Simulation summary

crystal	symmetry	method	result
CoNiPtCu4	C2/c	DFT (PBEsol)	average distance from Pt to its 12 nearest neighbors 2.561 Å; average distance from Ni to its 12 nearest neighbors 2.549 Å
Mo2IrPt5	Amm2	r2SCAN meta-GGA	average distance from Pt to its 12 nearest neighbors 2.782 Å
Mn4PdPtNi6	C2/m	r2SCAN meta-GGA	average distance from Pt to its 12 nearest neighbors 2.602 Å; average distance from Pd to its 12 nearest neighbors 2.603 Å
Mo4Pd7Pt	C2	r2SCAN meta-GGA	average distance from Pt to its 12 nearest neighbors 2.762 Å; average distance from Pd to its 12 nearest neighbors 2.763 Å